DFT results

We ran DFT (PBEsol) on a free-standing 2D crystal of Sn2GeTe4Se2 and found that its WF is 5.16 eV.

When a free-standing 2D crystal of Ni2PClBr2 (+3% uniaxial strain in its plane, at right angles to a shortest lattice vector) is calculated with DFT (PBE) (remark: doubtful), the WF is 5.58 eV.

When a free-standing 2D crystal of Fe2AsI (+1% uniaxial strain in its plane, at right angles to a shortest lattice vector, other dimensions held) is calculated with DFT (PBE) (remark: doubtful), the WF is 5.16 eV.

When a free-standing 2D crystal of SnTiSe4 is calculated with DFT (PBEsol), the WF is 5.75 eV.

When a free-standing 2D crystal of VO2 is calculated with DFT-LDA, the WF is 8.06 eV.

When a sheet of CoBr2 is calculated with DFT-LDA, the WF is 5.69 eV.

When a free-standing 2D crystal of Nb3WS4Se4 is calculated with r2SCAN meta-GGA (remark: doubtful), the WF is 5.68 eV.

When a sheet of VOCl (+2.4% biaxial strain in its plane) is calculated with DFT (PBEsol), the WF is 5.37 eV.

We ran MS2 on a free-standing 2D crystal of VSe2 and found that its WF is 5.16 eV.

We ran r2SCAN meta-GGA on a free-standing 2D crystal of TaIrTe4 and found that its WF is 4.46 eV.

When a sheet of Mg3CuCl8 (-0.8% biaxial strain in its plane) is calculated with DFT (PBE), the WF is 6.82 eV.

When a free-standing 2D crystal of ZnSiSe3 is calculated with DFT (PBEsol) (remark: doubtful), the WF is 5.07 eV.

We ran DFT-LDA on a free-standing 2D crystal of ordered Hf0.5Zr0.5SnSe4 (-1.2% uniaxial strain along a shortest lattice vector) and found that its WF is 5.93 eV.

When a sheet of Nb2CS2 (+1% uniaxial strain along a shortest lattice vector) is calculated with DFT (PBE), the WF is 5.56 eV.

When a sheet of TiOCl (-2.4% biaxial strain in its plane) is calculated with DFT (PBE), the WF is 5.09 eV.

When a free-standing 2D crystal of ordered Sn0.5Ge0.5STe0.25Se0.75 (-1.6% biaxial strain in its plane) is calculated with DFT-LDA (remark: doubtful), the WF is 5.58 eV.